[HSE06+SOC] ZrSnS3 in Pnma, electrons: peak τ-scaled power factor σS²/τ at 300 K = 14 ×10¹⁰ W/(m K² s), peak τ-scaled power factor σS²/τ at 600 K = 27 ×10¹⁰ W/(m K² s), peak τ-scaled power factor σS²/τ at 900 K = 41 ×10¹⁰ W/(m K² s)
[r²SCAN+SOC] ScBiSe3 in P21/m, holes (remark: The undoped crystal's own electrons and holes change the coefficient by 10 μV/K or more up to 10¹⁸ per cm³ at 600 K and up to 10¹⁹ at 900 K, and the second set's often at heavier doping and lower temperature too. Those values hang on the gap, and on giving electrons and holes the same relaxation time. r2SCAN usually makes a gap too narrow. HSE06 gives these bands a gap of 0.84 eV): peak τ-scaled power factor σS²/τ at 300 K = 5.6 ×10¹⁰ W/(m K² s), peak τ-scaled power factor σS²/τ at 600 K = 11 ×10¹⁰ W/(m K² s), peak τ-scaled power factor σS²/τ at 900 K = 18 ×10¹⁰ W/(m K² s)
[HSE06+SOC] double perovskite MgCa2TeO6, electrons in the conduction band: peak τ-scaled power factor σS²/τ at 300 K = 3.0 ×10¹⁰ W/(m K² s), peak τ-scaled power factor σS²/τ at 600 K = 8.1 ×10¹⁰ W/(m K² s), peak τ-scaled power factor σS²/τ at 900 K = 14 ×10¹⁰ W/(m K² s)
[r²SCAN+SOC] CdHgSe2 in Pmn21, electrons in the conduction band (remark: The undoped crystal's own electrons and holes change the coefficient by 10 μV/K or more up to 10¹⁸ per cm³ at 600 K and up to 10¹⁹ at 900 K, and the second set's often at heavier doping and lower temperature too. Those values hang on the gap, and on giving electrons and holes the same relaxation time. r2SCAN usually makes a gap too narrow. HSE06 gives these bands a gap of 0.56 eV): peak τ-scaled power factor σS²/τ at 600 K under the constraint abs(S) ≥ 100 μV K⁻¹ = 1.8 ×10¹⁰ W/(m K² s), peak τ-scaled power factor σS²/τ at 900 K under the constraint abs(S) ≥ 100 μV K⁻¹ = 3.6 ×10¹⁰ W/(m K² s)